According to DFT-HSE06, an oxygen vacancy close to the interface between amorphous Al₂O₃ and (2̄01) β-Ga₂O₃ (at a depth of 1.0 Å in amorphous Al₂O₃ from interface 2, 3-fold coordinated by Al) (remark: one site in one model; shallow levels aren't counted; a lower structure may be missing) has a stable charge across the gap of β-Ga2O3 of 2 e.